Calculated properties

At the HSE06 on r2SCAN geometries level, an In atom (neighbours O at 2.13, 2.15, 2.16, 2.18, 2.25 and 2.26 Å; nearest metal In at 3.20 Å; 2.8 Å from the defect) at interstitial H (charge +1; as a hydroxyl; nearest metals In at 2.6 Å, In at 2.7 Å, In at 2.8 Å, In at 2.9 Å and In at 3.0 Å) in amorphous indium-zinc oxide (5:1 In:Zn) (remark: such values missed their lab check, which had only other elements; a learned potential made the glass) shows a ¹¹⁵In quadrupolar coupling constant C_Q of -75 MHz and an asymmetry parameter of the nuclear quadrupole interaction of 0.71.

At the HSE06 on r2SCAN geometries level, an O atom (bonded to 2 Ga and 2 Zn; 2.84 Å from the defect) at an O vacancy holding one H (charge +1; as H on metal; the missing O was bonded to 1 In and 2 Ga; nearest metals Ga at 1.9 Å, In at 2.1 Å, Ga at 2.4 Å, Zn at 2.8 Å and In at 3.6 Å) in non-crystalline In–Ga–Zn oxide with [In]:[Ga]:[Zn] = 1:2:1 (remark: such values missed their lab check; a learned potential made the glass) shows a ¹⁷O QCC (C_Q) of -1.36 MHz.

At the r2SCAN on r2SCAN+rVV10 geometries level, a surface Al atom (bonded to H and 3 N; 0.1 Å above the adsorbate-free surface's top heavy atom) beside reacted GeH4 (split into GeH3 (on N) and H (on Al)) on clean AlN(10$\bar{1}$0) slab (adsorbate coverage of 1.08 per nm²) (remark: other products may be lower) shows a ground-state Bader charge of Al of 2.36 e and a final-state partial charge on Al from Bader analysis, including the charge of the core hole of 2.54 e.

At the RPBE//rev-vdW-DF2 level, Cu(hfac)(cod) adsorbed on Al-terminated θ-CuAl2(001) precovered with 15.9 Al per nm² (1.83 nm² cell, cod: 1,5-cyclooctadiene, hfac: hexafluoroacetylacetonate) (remark: the same calculation in rev-vdW-DF2 missed its lab check on clean surfaces; the surface itself rearranges) shows a chemisorption or physisorption energy (negative if bound) of -0.86 eV.

At the r2SCAN level, an Y-on-Zr substitution adjacent to a P-on-Si substitution in ZrSiO$_{4}$ (space group #141) (charge 0, atom: O with 1 P at 1.53 Å, 1 Zr at 2.23 Å and 1 Y at 2.44 Å, 1.5 Å from the defect) shows a ground-state Bader charge of O of -1.51 e and a defect-induced change in the Bader charge on oxygen of -0.03 e.

At the PW6B95-D3(BJ)//ωB97X-D3(BJ) level, the gas-phase YCl$_{3}$···Zn(C$_{2}$H$_{5}$)$_{2}$ adduct formed prior to ligand exchange to Y(C$_{2}$H$_{5}$)Cl$_{2}$ and Zn(C$_{2}$H$_{5}$)Cl (in the singlet electronic state) (remark: not checked against measurements) shows an enthalpy at 298 K with respect to the infinitely separated reactants of -114.4 kJ mol⁻¹.

According to r2SCAN, an O atom (bonded to 1 In, 1 Ga and 1 Zn; 3.43 Å from the defect) at interstitial H (charge -1; as H on metal; nearest metals In at 1.8 Å, In at 2.2 Å, Ga at 2.7 Å, Zn at 2.8 Å and Ga at 2.9 Å) in non-crystalline In–Ga–Zn oxide with [In]:[Ga]:[Zn] = 2:1:2 (remark: not checked against measurements; a learned potential made the glass; usually not the lowest form at this charge; without the cell's charged background, about 0.2 eV higher per unit of positive charge; with the core hole its sign may differ) has an initial-state O 1s core-level binding energy shift relative to the O average in the defect-free film of 0.05 eV and an initial-state O 1s core-level shift (CLS) from the same atom's binding energy in the pristine structure of -0.14 eV.

At the binary-encounter-Bethe (BEB) theory on Hartree-Fock orbitals with an ωB97M-V threshold level, gaseous BMe2(NH3) (name: amminedimethylboron) (remark: this method missed its lab check) shows a maximum total electron-impact ionization cross section of 12.3 Å².

At the ωB97M-V/SMD//B3LYP-D4 level, the second intermediate in the cleavage of the Zr–O bond of the ZrO$_{2}$ cluster model Zr(OH)F$_{2}$-OZr(OH)$_{3}$ by HF$_{2}$⁻ in aqueous solution (3 further explicit waters, etchant at 1 mol/L, a path on which the metal first binds the new group; at this point: with the bond whole and a new group other than water on the metal) shows a Wiberg bond index of the Zr–O bond to the leaving group of 0.46, an IAO charge on the central Zr atom of 1.85 e and an IAO charge on the leaving O of -0.83 e.

At the HSE06 level, H in an interstitial position adjacent to a N-on-P substitution in ZB InP (charge 0, spin 1/2, about C3v symmetry, nucleus: In with 4 P at 2.55 to 2.56 Å, 4.07 Å from the atom with the most spin, mean of 3 alike) (remark: the isotropic part lacks core polarization) shows a ¹¹⁵In HFC tensor principal value closest to zero of 152 MHz, an intermediate-magnitude principal value of the ¹¹⁵In hyperfine tensor of 154 MHz and a principal ¹¹⁵In hyperfine coupling constant of largest magnitude of 173 MHz.

At the binary-encounter-Bethe (BEB) theory on Hartree-Fock orbitals with an ωB97M-V threshold level, gaseous In(NCO)3 (name: tris(isocyanato)indium) (remark: this method missed its lab check) shows a maximum total electron-impact ionization cross section of 14.9 Å².

At the PW6B95-D3(BJ)//ωB97X-D3(BJ) level, the gas-phase addition Mo((CH3)3CN)2Cl2 + HI → Mo((CH3)3CNH)((CH3)3CN)Cl2I (remark: not checked against measurements) shows an enthalpy of activation at 298 K (singlet pathway, from separated reactants) of 4.4 kJ mol⁻¹.

At the rev-vdW-DF2 level, the band of the Si-N stretch of NH bonded to C and Si (mixed with the rock of SiH2 bonded to N and O; one mode per cell) at the reacting site before the step O-SiH2(NHtBu)* + H2O → O-SiH2(OH)* + tBuNH2 (earlier: SiH2(NHtBu)2 binds at O-H and loses NHtBu as tBuNH2) on amorphous InGaZnO$_{4}$ with a surface OH density of 6.9 nm⁻² (A$_{cell}$ = 1.2 nm²) (remark: such values missed their lab check in r2SCAN+rVV10; one small patch, and a learned potential made the glass) shows a harm. freq. of 598 cm-1.

According to HSE06 ΔSCF on r2SCAN+rVV10 geometries, a Cl atom (bonded to W; accepting 2 H bonds from O; one of 3 alike) of intact adsorbed WOCl4 on hydroxylated α-Al$_{2}$O$_{3}$(0001) surface with 15.3 bridging OH groups per nm² (adsorbate coverage of 0.73 per nm²) (remark: its lab check passed, but had no case like this; a bond of the surface opens; less sure, as electrons probably drifted into a level that the hole pulls down) has a binding energy E$_{b}$ of the chlorine 2p3/2 level with respect to the vacuum level of the surface without adsorbates (calibrated to one measured line) of 203.45 eV.

According to TASK, oxygen on the nitrogen site near the Al$_{2}$O$_{3}$/Al$_{0.25}$Ga$_{0.75}$N(0001) interface (Al$_{2}$O$_{3}$/Al$_{0.25}$Ga$_{0.75}$N interface 1, gallium-polar (0001) orientation of the Al$_{0.25}$Ga$_{0.75}$N, 3.6 Å into the Al$_{0.25}$Ga$_{0.75}$N) (remark: one site in one model; shallow levels aren't counted) has a stable charge state q at E$_{F}$ = E$_{V}$ (Al$_{0.25}$Ga$_{0.75}$N) of 1 e and a lowest-energy charge state with the Fermi level at the Al$_{0.25}$Ga$_{0.75}$N CBM of -1 e.

At the rev-vdW-DF2 level, the reaction SiH2I2* → SiH2I* + I* on Si-terminated PtSi(011) (axes b < a < c) precovered with 4.4 PF3 per nm² (lateral cell area: 1.58 nm²) (remark: not checked against measurements; the layer rearranges into a lower form than its reference; an adsorbed state may be short-lived; the surface itself rearranges; the layer rearranges into a higher form than its reference, and a lower one may exist; the layer has a lower arrangement that the search missed; the search may have missed a lower arrangement of the layer) shows a reaction energy with each species adsorbed separately of -0.57 eV.

At the ωB97X-D3(BJ) level, the reactant complex of the gas-phase abstraction Ni(tmeda)Cl2 + F → Ni(CH3N(CH2)CH2CH2N(CH3)CH3)Cl2 + HF (doublet; tmeda: tetramethylethylenediamine) (remark: spin-contaminated) shows an entropy difference ΔS vs. free reactants (298 K, 1 bar) of -153.6 J/(mol K), a r(Ni–F) for the extra bond linking the two reactants of 1.81 Å, a MBO(Ni–F) for the additional bond between reactants 1 and 2 of 0.68, a sum of Hirshfeld charges on the atoms of the first reactant of 0.30 e and a summed atomic spin populations Σρ_spin of the reactant 1 fragment of 0.99.

At the harmonic transition-state theory on rev-vdW-DF2 level, the reaction MoH2Cp2* → MoH2(cyclo[CCHCHCHCH])(Cp)* + H* on Si-terminated tetragonal MoSi2(112) precovered with 19.4 Mo per nm² (lateral cell area: 1.65 nm²) (remark: this method missed its lab check on clean surfaces' barriers; may be too fast, as any rise to the separated fragments isn't counted) shows a log10 of the reaction probability per gas-surface collision at 300 °C of 0.0.

According to PBEsol, the band of the In-O stretch of O bonded to In and Mo (mixed with the skeletal bend at Mo bonded to As, Cl and two O; skeletal bend at In bonded to three As and O; one mode per cell) at the reacting site after the step MoO2Cl2 → MoO2Cl* + Cl* on bare (110) surface of InAs (A$_{cell}$ = 1.6 nm²) (remark: the product may have lower forms) has a harm. freq. of 322 cm-1.

At the PBEsol ΔSCF on r2SCAN+rVV10 geometries level, a Zn atom (bonded to 2 C, and to 2 Cu of the surface) of intact adsorbed ZnEt2 on adsorbate-free Cu (111) facet (adsorbate coverage of 0.67 per nm²) (remark: its lab check passed, but had no case like this; its calibration, in a metal, may not carry over; at best metastable, as a reacted form is lower) shows a Zn 2p3/2 binding energy (referenced to the Fermi level, calibrated to one measured line) of 1021.15 eV.

At the r2SCAN level, Ru (space group #225) (compressive loading in the [110] direction, uniaxial stress state) (remark: past the first instability in r2SCAN) shows an E$_{strain}$ at 8% compressive strain of 177.0 meV/atom, an E$_{strain}$ at 10% compressive strain of 293.6 meV/atom, an E$_{strain}$ at 12% compressive strain of 446.1 meV/atom, an E$_{strain}$ at 14% compressive strain of 636.0 meV/atom, an E$_{strain}$ at 14.7% compressive strain of 712.3 meV/atom and an E$_{strain}$ at 15.4% compressive strain of 781.6 meV/atom.

According to HSE06, a Si-on-O substitution in MgAl$_{2}$O$_{4}$ spinel (space group #227) (remark: the host's gap may be too narrow) has a (+/0) level relative to the valence band maximum of 4.47 eV, a (+/0) level's depth below the conduction band minimum of 2.72 eV, a (0/-) level relative to the valence band maximum of 5.36 eV, a (0/-) level's depth below the conduction band minimum of 1.82 eV, a (-/2-) level relative to the valence band maximum of 5.83 eV and a (-/2-) level's depth below the conduction band minimum of 1.35 eV.

At the harmonic transition-state theory on r2SCAN+rVV10//rev-vdW-DF2 level, the dissociation of adsorbed MoCl$_{4}$ into adsorbed MoCl$_{3}$ and Cl on NH-precovered Mo(110) (7.1 NH per nm²) (lateral cell area: 1.12 nm²) (remark: the same calculation in rev-vdW-DF2 missed its lab check on clean surfaces' barriers; the layer rearranges into a higher form than its reference, and a lower one may exist; it may split as it lands; the layer has a lower arrangement that the search missed; the search may have missed a lower arrangement of the layer; may be too fast, as any rise to the separated fragments isn't counted) shows a log10 k$_{fwd}$ (s⁻¹) at 200 °C of 8.8, a log10 k$_{fwd}$ (s⁻¹) at 300 °C of 9.5 and a log10 k$_{fwd}$ (s⁻¹) at 400 °C of 10.0.

According to r2SCAN+rVV10, the etch step (*Ge)GeH(OH)2 + HF(g) + H2O(g) → *GeH + GeHF(OH)2(g) + H2O(g) (HF breaking the last Ge-Ge back bond, with H2O as the proton's relay) on slab of Ge(111) whose top-layer atoms are each capped with one H (1.25 nm² slab model) (remark: this method missed its lab check on barriers) has a ΔE‡ relative to the adsorbed reactants of 1.72 eV, a relative TS energy (separated reactants = 0) of 0.51 eV, a ΔE‡_rev (adsorbed products → TS) of 1.15 eV and an effective activation energy E$_{a}$,eff (largest rise from any state to any subsequent state, desorption included) of 1.72 eV.

At the RPBE//rev-vdW-DF2 level, Ir(CH$_{2}$CHCH$_{2}$)(CO)$_{3}$* → Ir(CH$_{2}$CHCH$_{2}$)(CO)$_{2}$* + CO* on Ir(100) (remark: this method puts whole depositions too far uphill) shows a reaction energy with each species adsorbed separately of -0.59 eV.

According to RPBE + transition-state theory with a kT/h prefactor, a Si dangling bond (backed by two Si and one Ge, a centre of the Pb family) near the interface of Si$_{0.75}$Ge$_{0.25}$(001)/SiO$_{2}$ interface with Si$_{0.75}$Ge$_{0.25}$ pseudomorphically strained to Si (0.9 Å into the Si0.75Ge0.25 from interface 1, total charge 0, reaction: Si-F + H2O → Si-OH + HF) (remark: one path at one site in one model; the reactants have a lower arrangement; not checked against measurements) has a base-10 logarithm of the zero-point-corrected forward rate in s⁻¹ at 125 °C of 4.5 and a base-10 logarithm of the zero-point-corrected forward rate in s⁻¹ at 400 °C of 8.2.

At the ωB97X-D3(BJ) level, gaseous In(OH)(Me-amd)2 (name: bis(N,N'-dimethylacetamidinato)(hydroxo)indium) shows a Hirshfeld partial charge on indium of 0.66 e, a Hirshfeld charge of the hydroxo ligand of -0.34 e, a least positive Hirshfeld charge on one N,N'-dimethylacetamidinato ligand of -0.17 e and a most positive Hirshfeld charge on one N,N'-dimethylacetamidinato ligand of -0.15 e.

According to r2SCAN, a Zn atom (bonded to 5 O; to 4 O without the defect; 2.37 Å from the defect) at interstitial H (charge +1; as a hydroxyl; nearest metals Zn at 2.4 Å, Zn at 2.4 Å, Zn at 2.4 Å, Ga at 2.6 Å and Zn at 2.8 Å) in amorphous Ga-Zn oxide (Ga:Zn = 1:2) (remark: such values missed their lab check; a learned potential made the glass; includes a lasting rearrangement of the glass) has a ⁶⁷Zn NMR quadrupolar coupling parameter C_Q of 7.4 MHz and an asymmetry parameter of the nuclear quadrupole interaction of 0.87.

According to ωB97M-V//r2SCAN+rVV10, the ligand transfer Cl* + Hacac → acac* + HCl, which hands acac to a top Hf atom (originally bonded to 4 O and 3 Cl) on chlorinated monoclinic HfO2(-111), with 9.2 Cl per nm² (1.31 nm² cell) (remark: not checked against measurements; a far lower form of the product probably exists; includes the strain of a crowded layer) has a ΔE (separated reactants → separated products) of 0.23 eV, an energy of reaction from the isolated reactants to the adsorbed products, without desorption of -0.12 eV and a desorption energy (E$_{des}$) of the gas-phase product of 0.35 eV.

At the rev-vdW-DF2 level, the CO$_{2}$* → CO* + O* elementary reaction on Si-terminated ZrSi$_{2}$ ((021) facet, axes c < a < b) (remark: this method missed its lab check) shows an E$_{a}$ from the adsorbed reactant of 0.36 eV and a TS energy vs. gas-phase reactant of -0.43 eV.

According to r2SCAN+rVV10//rev-vdW-DF2, Al(C$_{2}$H$_{5}$)(CH$_{3}$O)* → Al(CH$_{3}$O)* + C$_{2}$H$_{5}$* on D0₂₃ ZrAl$_{3}$(110) (Al-terminated) (remark: the same calculation in rev-vdW-DF2 missed its lab check) has an E$_{a}$ from the adsorbed reactant of 0.90 eV.

At the HSE06 level, aluminum substituting for zirconium near the interface of amorphous ZrO$_{2}$ on amorphous Al$_{2}$O$_{3}$ (site in the amorphous ZrO$_{2}$ film, 1.3 Å off interface 1, CN = 7 (O)) (remark: one site in one model; this method missed its lab check) shows an isotropic O-17 hyperfine coupling constant of the atom with the largest spin density, charge state 0 of -106.0 MHz.